{"formula": "clean Si(001)-2×1 with rebonded SB steps", "case": "reaction SiHCl3(g) → SiCl3* + H* (dissociative adsorption) at the two atoms of the upper terrace's last dimer (bare Si and bare Si), 4.73 nm² cell", "xc": "transition-state theory on HSE06-D3(BJ)//r2SCAN+rVV10", "remark": "r2SCAN+rVV10 missed its lab check on barriers; the steps were kept buckled, though a level form with spins is lower in some methods", "log10 of the rate of crossing the barrier in s⁻¹ (from the gas at 1 Torr, per free site, 400 °C)": 2.1, "log10 of the rate of crossing the barrier in s⁻¹ (from the gas at 1 Torr, per free site, 600 °C)": 2.0, "log10 of the rate of crossing the barrier in s⁻¹ (from the gas at 1 Torr, per free site, 800 °C)": 1.9, "log10 of the rate of crossing the barrier in s⁻¹ (from the gas at 1 Torr, per free site, 1000 °C)": 1.9, "log10 of the rate constant of crossing the barrier in s⁻¹ (from the adsorbed state, 400 °C)": 8.8, "log10 of the rate constant of crossing the barrier in s⁻¹ (from the adsorbed state, 600 °C)": 9.5}
{"formula": "amorphous SiO2 with 4.1 OH per nm²", "case": "etch step (*O)3SiF + H2O(g) → (*O)2SiF(OH) + *OH (H2O breaking the Si-O back bond), at a site where one Si atom starts bonded to F at 1.59, O at 1.60, O at 1.63, O at 1.63 Å, 1.45 nm² cell", "xc": "transition-state theory on ωB97M-V//r2SCAN+rVV10 with a CCSD(T) cluster correction", "remark": "r2SCAN+rVV10 missed its lab check on barriers; one patch of a glass that a learned potential made; one site of one small amorphous model; the reference surface relaxed to a lower form; the surface is metastable, as it has a lower form", "log10 of the rate of crossing the barrier in s⁻¹ (from the gas at 1 Torr, per free site, 250 °C)": -7.3, "log10 of the rate of crossing the barrier in s⁻¹ (from the gas at 1 Torr, per free site, 600 °C)": -3.8, "log10 of the rate constant of crossing the barrier in s⁻¹ (from the adsorbed state, 25 °C)": -14.3, "log10 of the rate constant of crossing the barrier in s⁻¹ (from the adsorbed state, 250 °C)": -3.2, "log10 of the rate constant of crossing the barrier in s⁻¹ (from the adsorbed state, 600 °C)": 2.7}